We ran DFT-r2SCAN on La<sub>2</sub>CuAl<sub>6</sub>Si<sub>4</sub> [R-3m] and found that its 3p-projected electron count per Al site in the occupied bands is 2.0, its occupied Al 3p band center relative to the Fermi level is -4.31 eV, its 3p-projected electron count per Si site in the occupied bands is 3.1 and its occupied Si 3p band center relative to the Fermi level is -3.20 eV.

When Ti<sub>3</sub>SBr<sub>7</sub> [P3m1] is calculated with r2SCAN+U+rVV10, the 3d-projected electron count per Ti site in the occupied bands is 2.5, the barycentre of the filled part of the Ti 3d band referenced to the valence band edge E<sub>v</sub> is -2.22 eV, the 3p-projected electron count per S site in the occupied bands is 4.7, the barycentre of the filled part of the S 3p band referenced to the valence band edge E<sub>v</sub> is -2.43 eV, the 4p-projected electron count per Br site in the occupied bands is 5.4 and the barycentre of the filled part of the Br 4p band referenced to the valence band edge E<sub>v</sub> is -2.99 eV.

When Ba6Si2Sb [Immm] is calculated with DFT-r2SCAN, the 5p-projected electron count per Sb site in the occupied bands is 4.9 and the occupied Sb 5p band center relative to the Fermi level is -2.12 eV.

We ran DFT-r2SCAN on Ba<sub>4</sub>HfRu<sub>3</sub>O<sub>12</sub> [R-3m] and found that its 5p-projected electron count per Ba site in the occupied bands is 5.9, its barycentre of the filled part of the Ba 5p band referenced to the valence band edge E<sub>v</sub> is -12.24 eV, its 5d-projected electron count per Hf site in the occupied bands is 1.8, its barycentre of the filled part of the Hf 5d band referenced to the valence band edge E<sub>v</sub> is -4.50 eV, its 4d-projected electron count per Ru site in the occupied bands is 5.9 and its barycentre of the filled part of the Ru 4d band referenced to the valence band edge E<sub>v</sub> is -3.75 eV.

We ran r2SCAN+U on Cu<sub>4</sub>W<sub>3</sub>MoO<sub>16</sub> [P1] and found that its 2p-projected electron count per O site in the occupied bands is 4.9 and its barycentre of the filled part of the O 2p band referenced to the valence band edge E<sub>v</sub> is -2.88 eV.

When MgO [Ibam] is calculated with DFT-r2SCAN, the 2p-projected electron count per O site in the occupied bands is 5.5 and the barycentre of the filled part of the O 2p band referenced to the valence band edge E<sub>v</sub> is -1.77 eV.

When AcFeHfO5 [C2/c] is calculated with r2SCAN+U, the 5d-projected electron count per Hf site in the occupied bands is 1.7, the barycentre of the filled part of the Hf 5d band referenced to the valence band edge E<sub>v</sub> is -2.91 eV, the 2p-projected electron count per O site in the occupied bands is 4.9 and the barycentre of the filled part of the O 2p band referenced to the valence band edge E<sub>v</sub> is -2.00 eV.

We ran DFT-r2SCAN on AgGa<sub>5</sub>Al<sub>4</sub> [C2/m] and found that its 4d-projected electron count per Ag site in the occupied bands is 9.7, its occupied Ag 4d band center relative to the Fermi level is -5.97 eV, its 4s-projected electron count per Ga site in the occupied bands is 1.2, its occupied Ga 4s band center relative to the Fermi level is -5.80 eV, its 4p-projected electron count per Ga site in the occupied bands is 2.0 and its occupied Ga 4p band center relative to the Fermi level is -3.93 eV.

When Mg<sub>2</sub>In<sub>5</sub>Bi [Pbam] is calculated with DFT-r2SCAN, the 6p-projected electron count per Bi site in the occupied bands is 3.5 and the occupied Bi 6p band center relative to the Fermi level is -3.05 eV.

When LaScNi<sub>2</sub>Al<sub>4</sub> [Amm2] is calculated with DFT-r2SCAN, the 5d-projected electron count per La site in the occupied bands is 2.5, the occupied La 5d band center relative to the Fermi level is -2.38 eV, the 4f-projected electron count per La site in the occupied bands is 0.2, the occupied La 4f band center relative to the Fermi level is -1.73 eV, the 3d-projected electron count per Sc site in the occupied bands is 1.7 and the occupied Sc 3d band center relative to the Fermi level is -1.69 eV.

We ran r2SCAN+rVV10 on K3LiMg2Cl8 [P-3m1] and found that its 3p-projected electron count per K site in the occupied bands is 6.0, its barycentre of the filled part of the K 3p band referenced to the valence band edge E<sub>v</sub> is -11.44 eV, its 3p-projected electron count per Cl site in the occupied bands is 5.8 and its barycentre of the filled part of the Cl 3p band referenced to the valence band edge E<sub>v</sub> is -1.11 eV.

We ran DFT-r2SCAN on Y<sub>4</sub>Nb<sub>2</sub>Zn<sub>3</sub>C<sub>3</sub> [C2/c] and found that its 4d-projected electron count per Y site in the occupied bands is 2.1, its occupied Y 4d band center relative to the Fermi level is -1.97 eV, its 4d-projected electron count per Nb site in the occupied bands is 4.1, its occupied Nb 4d band center relative to the Fermi level is -2.51 eV, its 3d-projected electron count per Zn site in the occupied bands is 9.9 and its occupied Zn 3d band center relative to the Fermi level is -7.06 eV.

When Y<sub>2</sub>Sn [Pnma] is calculated with DFT-r2SCAN, the 4d-projected electron count per Y site in the occupied bands is 2.1, the occupied Y 4d band center relative to the Fermi level is -1.64 eV, the 5s-projected electron count per Sn site in the occupied bands is 1.3, the occupied Sn 5s band center relative to the Fermi level is -7.66 eV, the 5p-projected electron count per Sn site in the occupied bands is 3.2 and the occupied Sn 5p band center relative to the Fermi level is -2.35 eV.

We ran r2SCAN+rVV10 on Cs<sub>3</sub>LaPm<sub>2</sub>S<sub>6</sub> [C2/m] and found that its 5p-projected electron count per Cs site in the occupied bands is 6.0, its barycentre of the filled part of the Cs 5p band referenced to the valence band edge E<sub>v</sub> is -7.71 eV, its 5d-projected electron count per La site in the occupied bands is 1.7, its 4f-projected electron count per La site in the occupied bands is 0.2, its barycentre of the filled part of the La 4f band referenced to the valence band edge E<sub>v</sub> is -0.64 eV and its 5d-projected electron count per Pm site in the occupied bands is 1.8.

When NiAl2O4 [Cm] is calculated with r2SCAN+U, the 3d-projected electron count per Ni site in the occupied bands is 8.2, the barycentre of the filled part of the Ni 3d band referenced to the valence band edge E<sub>v</sub> is -2.79 eV, the 3p-projected electron count per Al site in the occupied bands is 0.7, the barycentre of the filled part of the Al 3p band referenced to the valence band edge E<sub>v</sub> is -5.24 eV, the 2p-projected electron count per O site in the occupied bands is 5.2 and the barycentre of the filled part of the O 2p band referenced to the valence band edge E<sub>v</sub> is -4.03 eV.

When PdTeICl [P-1] is calculated with r2SCAN+rVV10, the 5p-projected electron count per I site in the occupied bands is 5.2, the barycentre of the filled part of the I 5p band referenced to the valence band edge E<sub>v</sub> is -2.56 eV, the 3p-projected electron count per Cl site in the occupied bands is 5.4 and the barycentre of the filled part of the Cl 3p band referenced to the valence band edge E<sub>v</sub> is -2.99 eV.

When VRh<sub>6</sub>Ir<sub>2</sub> [C2/m] is calculated with DFT-r2SCAN, the 3d-projected electron count per V site in the occupied bands is 3.8, the occupied V 3d band center relative to the Fermi level is -2.48 eV, the 4d-projected electron count per Rh site in the occupied bands is 8.2, the occupied Rh 4d band center relative to the Fermi level is -3.18 eV, the 5d-projected electron count per Ir site in the occupied bands is 7.8 and the occupied Ir 5d band center relative to the Fermi level is -3.71 eV.

When Zr<sub>4</sub>Al<sub>3</sub> [P6/mmm] is calculated with DFT-r2SCAN, the 4d-projected electron count per Zr site in the occupied bands is 3.1, the occupied Zr 4d band center relative to the Fermi level is -1.42 eV, the 3p-projected electron count per Al site in the occupied bands is 2.4 and the occupied Al 3p band center relative to the Fermi level is -2.81 eV.

We ran DFT-r2SCAN on Cu<sub>15</sub>Zn<sub>4</sub>Ge [P4/mmm] and found that its 3d-projected electron count per Cu site in the occupied bands is 9.8, its occupied Cu 3d band center relative to the Fermi level is -3.27 eV, its 3d-projected electron count per Zn site in the occupied bands is 10, its occupied Zn 3d band center relative to the Fermi level is -7.74 eV, its 4s-projected electron count per Ge site in the occupied bands is 1.6 and its occupied Ge 4s band center relative to the Fermi level is -9.10 eV.

We ran DFT-r2SCAN on Zr3TiO [Pm-3m] and found that its 4d-projected electron count per Zr site in the occupied bands is 3.0, its occupied Zr 4d band center relative to the Fermi level is -1.69 eV, its 3d-projected electron count per Ti site in the occupied bands is 2.7, its occupied Ti 3d band center relative to the Fermi level is -0.99 eV, its 2p-projected electron count per O site in the occupied bands is 4.8 and its occupied O 2p band center relative to the Fermi level is -7.24 eV.

We ran DFT-r2SCAN on RbBaBiO<sub>4</sub> [I4mm] and found that its 6p-projected electron count per Bi site in the occupied bands is 1.1, its barycentre of the filled part of the Bi 6p band referenced to the valence band edge E<sub>v</sub> is -3.48 eV, its 2p-projected electron count per O site in the occupied bands is 5.1 and its barycentre of the filled part of the O 2p band referenced to the valence band edge E<sub>v</sub> is -1.28 eV.

When Ba2In4GaGe3 [P-4m2] is calculated with DFT-r2SCAN, the 4s-projected electron count per Ga site in the occupied bands is 1.3, the occupied Ga 4s band center relative to the Fermi level is -5.96 eV, the 4p-projected electron count per Ga site in the occupied bands is 2.3, the occupied Ga 4p band center relative to the Fermi level is -2.79 eV, the 4s-projected electron count per Ge site in the occupied bands is 1.4 and the occupied Ge 4s band center relative to the Fermi level is -8.54 eV.

We ran DFT-r2SCAN on CaMnPdAs<sub>2</sub> [I-4m2] and found that its 3d-projected electron count per Mn site in the occupied bands is 5.6, its occupied Mn 3d band center relative to the Fermi level is -3.26 eV, its 4d-projected electron count per Pd site in the occupied bands is 9.3, its occupied Pd 4d band center relative to the Fermi level is -3.45 eV, its 4s-projected electron count per As site in the occupied bands is 1.7 and its occupied As 4s band center relative to the Fermi level is -11.63 eV.

When LiBiNiF6 [P42nm] is calculated with r2SCAN+U, the 6s-projected electron count per Bi site in the occupied bands is 1.9, the barycentre of the filled part of the Bi 6s band referenced to the valence band edge E<sub>v</sub> is -7.32 eV, the 6p-projected electron count per Bi site in the occupied bands is 0.9, the barycentre of the filled part of the Bi 6p band referenced to the valence band edge E<sub>v</sub> is -4.37 eV, the 3d-projected electron count per Ni site in the occupied bands is 8.1 and the barycentre of the filled part of the Ni 3d band referenced to the valence band edge E<sub>v</sub> is -1.96 eV.

We ran r2SCAN+rVV10 on BaRhBi [C2/m] and found that its 6p-projected electron count per Bi site in the occupied bands is 3.9 and its occupied Bi 6p band center relative to the Fermi level is -2.64 eV.

When La<sub>3</sub>Ni<sub>2</sub>Sn<sub>3</sub> [Cmcm] is calculated with DFT-r2SCAN, the 5s-projected electron count per Sn site in the occupied bands is 1.4, the occupied Sn 5s band center relative to the Fermi level is -7.31 eV, the 5p-projected electron count per Sn site in the occupied bands is 2.9 and the occupied Sn 5p band center relative to the Fermi level is -2.10 eV.

We ran DFT-r2SCAN on Y<sub>2</sub>RhPt<sub>3</sub>Si<sub>4</sub> [P-4m2] and found that its 3p-projected electron count per Si site in the occupied bands is 2.9 and its occupied Si 3p band center relative to the Fermi level is -4.36 eV.

We ran DFT-r2SCAN on La<sub>2</sub>Sc<sub>3</sub>Rh<sub>2</sub> [C2/m] and found that its 5d-projected electron count per La site in the occupied bands is 2.4, its occupied La 5d band center relative to the Fermi level is -1.56 eV, its 4f-projected electron count per La site in the occupied bands is 0.1, its occupied La 4f band center relative to the Fermi level is -1.52 eV, its 3d-projected electron count per Sc site in the occupied bands is 1.7 and its occupied Sc 3d band center relative to the Fermi level is -1.75 eV.

We ran DFT-r2SCAN on tetragonal Co2HfIr2TiZn2 [P-4m2] and found that its 5d-projected electron count per Ir site in the occupied bands is 8.2, its occupied Ir 5d band center relative to the Fermi level is -3.01 eV, its 3d-projected electron count per Zn site in the occupied bands is 9.9 and its occupied Zn 3d band center relative to the Fermi level is -7.04 eV.

When Na<sub>3</sub>AgIn<sub>2</sub> [Fd-3m] is calculated with DFT-r2SCAN, the 4d-projected electron count per Ag site in the occupied bands is 9.8, the occupied Ag 4d band center relative to the Fermi level is -5.06 eV, the 5s-projected electron count per In site in the occupied bands is 1.4, the occupied In 5s band center relative to the Fermi level is -5.19 eV, the 5p-projected electron count per In site in the occupied bands is 2.5 and the occupied In 5p band center relative to the Fermi level is -2.17 eV.

We ran DFT-r2SCAN on La<sub>11</sub>Co<sub>4</sub>In<sub>9</sub> [P2/m] and found that its 5d-projected electron count per La site in the occupied bands is 2.3, its occupied La 5d band center relative to the Fermi level is -1.81 eV, its 4f-projected electron count per La site in the occupied bands is 0.2, its occupied La 4f band center relative to the Fermi level is -1.11 eV, its 3d-projected electron count per Co site in the occupied bands is 7.8 and its occupied Co 3d band center relative to the Fermi level is -2.01 eV.

We ran r2SCAN+rVV10 on Hg<sub>4</sub>TeS<sub>3</sub> [Pmn2<sub>1</sub>] and found that its 3p-projected electron count per S site in the occupied bands is 5.0 and its occupied S 3p band center relative to the Fermi level is -2.95 eV.